First-principles data

## reaction AlI2* + CuCl* → AlClI2* + Cu* on Al/Cu-terminated η2-CuAl(001) (axes b < c < a)
r2SCAN+rVV10//rev-vdW-DF2 results
remark: the same calculation in rev-vdW-DF2 missed its lab check
activation barrier from the separately adsorbed reactants: 0.30 eV

## reaction Rh(MeCp)(chd)* + H* → Rh(chd)* + MeCpH* on Rh(111) precovered with 10.2 H per nm², 1.57 nm² cell, MeCpH: 1-methylcyclopentadiene, chd: 1,3-cyclohexadiene
rev-vdW-DF2 results
remark: this method missed its lab check on clean surfaces' barriers; the path may rise further; the barrier may be too low, as DFT didn't follow the whole path; only an estimate, as no saddle converged
activation barrier from the separately adsorbed reactants: 0.58 eV

## reaction Co(iPr-amd)2* + H* → Co(iPr-amd)* + HiPr-amd* on Co(0001), HiPr-amd: N,N'-diisopropylacetamidine, iPr-amd: N,N'-diisopropylacetamidinate
r2SCAN+rVV10//rev-vdW-DF2 results
remark: the same calculation in rev-vdW-DF2 missed its lab check; its magnetic state may differ from rev-vdW-DF2's; a lower minimum lies just before the saddle; DFT didn't follow the whole path
activation barrier from the separately adsorbed reactants: 1.07 eV

## reaction Al(CH3CH(CH2)CH3)3* + Ni(tmeda)Cl2* → Al(CH3CH(CH2)CH3)3Cl* + Ni(tmeda)Cl* on Al-terminated NiAl(100), tmeda: tetramethylethylenediamine
optB88-vdW//rev-vdW-DF2 results
remark: the same calculation in rev-vdW-DF2 missed its lab check; only an estimate, as no saddle converged
activation barrier from the separately adsorbed reactants: 1.29 eV

## reaction MoO2(acac)2* + H* → MoO2(acac)* + Hacac* on Mo(321), Hacac: acetylacetone (enol), acac: acetylacetonate
optB88-vdW//rev-vdW-DF2 results
remark: the same calculation in rev-vdW-DF2 missed its lab check; a lower path, on which other bonds change too, may exist; the barrier may be far too high, as the path may not begin at the reactant's lowest pose; only an estimate, as no saddle converged
activation barrier from the separately adsorbed reactants: 1.91 eV

## surface step dmap* + H2O2* → Hdmap* + OOH* over the (111) facet of Cu, Hdmap: 1-dimethylamino-2-propanol, dmap: 1-dimethylamino-2-propoxide
RPBE//rev-vdW-DF2 results
activation barrier from the separately adsorbed reactants: 0.22 eV

## surface reaction Mo(NH)F4(ads) + H(ads) → Mo(NH)F3(ads) + HF(ads) on Mo/N-terminated β-Mo2N(001)
rev-vdW-DF2 results
remark: this method missed its lab check; only an estimate, as no saddle converged
activation barrier from the separately adsorbed reactants: 2.05 eV

## the reaction H2O* + O* → 2 OH* on Al/Rh-terminated RhAl(110) precovered with 8.9 O per nm², 1.01 nm² cell
RPBE//rev-vdW-DF2 results
remark: the surface itself rearranges; the layer rearranges into a higher form than its reference, and a lower one may exist; may include a further rebuilding of the surface
activation barrier from the separately adsorbed reactants: 0.24 eV
reverse activation barrier from the separately adsorbed products: 0.99 eV
energy of the transition state less that on the clean surface, both relative to the gas: -0.38 eV

## reaction Ru(EtCp)(dmpd)* + O* → Ru(dmpd)* + cyclo[C(CH2CH3)(O)CHCHCHCH]* on Ru(10-15) precovered with 5.9 O per nm², 1.69 nm² cell, dmpd: 2,4-dimethylpentadienyl
optB88-vdW//rev-vdW-DF2 results
remark: the same calculation in rev-vdW-DF2 missed its lab check on clean surfaces' barriers; the layer rearranges into a higher form than its reference, and a lower one may exist; the barrier may be far too high, as the path may not begin at the reactant's lowest pose; the search may have missed a lower arrangement of the layer; the barrier may be too low, as DFT didn't follow the whole path; DFT didn't follow the whole path; the saddle is mainly another motion than the bond's breaking
activation barrier from the separately adsorbed reactants: 3.33 eV

## reaction ZrF* + H* → Zr* + HF* on Al-terminated D023-ZrAl3(110)
r2SCAN+rVV10//rev-vdW-DF2 results
remark: the same calculation in rev-vdW-DF2 missed its lab check; the saddle is only one stage's, and another may be higher; DFT didn't follow the whole path
activation barrier from the separately adsorbed reactants: 2.70 eV

## the reaction Zr(N(CH3)2)3(Cp)* + H* → Zr(N(CH3)2)3* + CpH* on Si-terminated ZrSi2(021) (axes c < a < b)
optB88-vdW//rev-vdW-DF2 results
remark: the same calculation in rev-vdW-DF2 missed its lab check; a much lower path may exist; only an estimate, as no saddle converged
activation barrier from the separately adsorbed reactants: 1.92 eV

## SiH4* + Cl* → SiH3* + HCl* on Si-terminated tetragonal MoSi2(112) at a precoverage of 4.8 Cl/nm², 1.24 nm² cell
rev-vdW-DF2 results
remark: this method missed its lab check on clean surfaces' barriers; the surface itself rearranges; the layer rearranges into a higher form than its reference, and a lower one may exist
activation barrier from the separately adsorbed reactants: 1.40 eV
reverse activation barrier from the separately adsorbed products: 0.81 eV
energy of the transition state less that on the clean surface, both relative to the gas: 0.57 eV

## reaction Ta(NH2)(Cp)* + H* → Ta(NH2)* + CpH* on N-terminated ε-TaN(10-11)
rev-vdW-DF2 results
remark: this method missed its lab check; the surface itself rearranges; a much lower path may exist; the path's real top is probably higher; only an estimate, as no saddle converged
activation barrier from the separately adsorbed reactants: 3.31 eV

## surface reaction MoCl4* + H* ⟶ MoCl3* + HCl* over Si-terminated Mo3Si(110) with 14.8 nm⁻² of preadsorbed H, 1.35 nm² cell
optB88-vdW//rev-vdW-DF2 results
remark: the same calculation in rev-vdW-DF2 missed its lab check on clean surfaces' barriers; an adsorbed state may be short-lived; the layer rearranges into a higher form than its reference, and a lower one may exist; the barrier may be too low, as DFT didn't follow the whole path; only an estimate, as no saddle converged
activation barrier from the separately adsorbed reactants: 2.72 eV

## reaction Ni(Me-amd)2* + O* → Ni(CH3NC(CH3)NCH2)(Me-amd)* + OH* on Ni(111), Me-amd: N,N'-dimethylacetamidinate
optB88-vdW//rev-vdW-DF2 results
remark: the same calculation in rev-vdW-DF2 missed its lab check; the barrier may be too low, as DFT didn't follow the whole path
activation barrier from the separately adsorbed reactants: 1.13 eV

## the reaction NH3* + F* → NH2* + HF* on Al/Ru-terminated RuAl(110)
rev-vdW-DF2 results
remark: this method missed its lab check
activation barrier from the separately adsorbed reactants: 1.28 eV

## Ir(hfac)* + H* to Ir* + Hhfac* on iridium(111), Hhfac: hexafluoroacetylacetone (enol), hfac: hexafluoroacetylacetonate
optB88-vdW//rev-vdW-DF2 results
remark: the same calculation in rev-vdW-DF2 missed its lab check; only an estimate, as no saddle converged
activation barrier from the separately adsorbed reactants: 1.44 eV

## the reaction Hf(NH)F2* + H* → Hf(NH)F* + HF* on Hf/N-terminated HfN(100)
RPBE//rev-vdW-DF2 results
remark: freeing the products takes more than this barrier; a lower minimum lies just before the saddle; a reactant or product has no intact minimum
activation barrier from the separately adsorbed reactants: 2.67 eV

## reaction CuCl* + H* → Cu* + HCl* on Al-terminated θ-CuAl2(001) precovered with 19.2 H per nm², 1.46 nm² cell
optB88-vdW//rev-vdW-DF2 results
remark: the same calculation in rev-vdW-DF2 missed its lab check on clean surfaces' barriers; the surface itself rearranges; the layer rearranges into a higher form than its reference, and a lower one may exist
activation barrier from the separately adsorbed reactants: 2.39 eV
reverse activation barrier from the separately adsorbed products: 0.93 eV

## reaction TiCpCl3* + Si* → TiCpCl2* + SiCl* on Si/Ti-terminated Ti5Si3(0001)
optB88-vdW//rev-vdW-DF2 results
remark: the same calculation in rev-vdW-DF2 missed its lab check; the program warned about an electronic state
activation barrier from the separately adsorbed reactants: 1.54 eV

## reaction SiH4* + F* → SiH3* + HF* on Si-terminated MnP-type RhSi(011) (axes b < a < c) precovered with 10.1 F per nm², 1.58 nm² cell
optB88-vdW//rev-vdW-DF2 results
remark: the same calculation in rev-vdW-DF2 missed its lab check on clean surfaces' barriers; the surface itself rearranges; the layer rearranges into a lower form than its reference; an adsorbed state may be short-lived; it may split as it lands; the layer has a lower arrangement that the search missed; the barrier may be too high, as the path starts above the reactants' lowest state; may include a further rebuilding of the surface
activation barrier from the separately adsorbed reactants: 2.55 eV

## reaction Al(CH3CH(CH2)CH3)3Cl* + Co(tmeda)Cl* → Co(CH3CH(CH2)CH3)(tmeda)Cl* + Al(CH3CH(CH2)CH3)2Cl* on Al/Co-terminated CoAl(110), tmeda: tetramethylethylenediamine
r2SCAN+rVV10//rev-vdW-DF2 results
remark: the same calculation in rev-vdW-DF2 missed its lab check; the energy of spin polarization is rev-vdW-DF2's; may be too high, as its change with spin is borrowed; only an estimate, as no saddle converged; the slab's lower magnetic state isn't used
activation barrier from the separately adsorbed reactants: 2.23 eV

## conversion of adsorbed Pt(CH2CHCH2)2 and adsorbed hydrogen into adsorbed Pt(CH2CHCH2) and adsorbed CH3CHCH2 on Pt(111)
r2SCAN+rVV10//rev-vdW-DF2 results
remark: the same calculation in rev-vdW-DF2 missed its lab check; the saddle is only one stage's, and another may be higher; DFT didn't follow the whole path
activation barrier from the separately adsorbed reactants: 1.16 eV

## the reaction Ti(CH3)Cl3* + H* → TiCl3* + CH4* on Al-terminated Al3Ti(110) precovered with 17.1 H per nm², 1.4 nm² cell
RPBE//rev-vdW-DF2 results
remark: the layer rearranges into a higher form than its reference, and a lower one may exist; the search may have missed a lower arrangement of the layer
activation barrier from the separately adsorbed reactants: 1.09 eV

## surface reaction Co(CH2CHCH2)(CO)3* + H* ⟶ Co(CO)3* + CH3CHCH2* over Si-terminated CoSi2(111) with 8.1 nm⁻² of preadsorbed H, 1.49 nm² cell
rev-vdW-DF2 results
remark: this method missed its lab check on clean surfaces' barriers; the layer has a lower arrangement that the search missed; the barrier may be far too high, as the path may not begin at the reactant's lowest pose; only an estimate, as no saddle converged
activation barrier from the separately adsorbed reactants: 1.81 eV

## reaction TiI4* + SiI3* → TiI3* + SiI4* on Si-terminated C49-TiSi2(021) (axes a < c < b)
r2SCAN+rVV10//rev-vdW-DF2 results
remark: the same calculation in rev-vdW-DF2 missed its lab check; the surface itself rearranges; an adsorbate has partly split; close to its periodic image, so may depend on the cell's size; further bonds break past the saddle; the top lies below the separated reactants or products
activation barrier from the separately adsorbed reactants: 0.69 eV

## the reaction WCl6* + H* → WCl5* + HCl* on W(110)
optB88-vdW//rev-vdW-DF2 results
remark: the same calculation in rev-vdW-DF2 missed its lab check; only an estimate, as no saddle converged; further bonds break past the saddle
activation barrier from the separately adsorbed reactants: 0.52 eV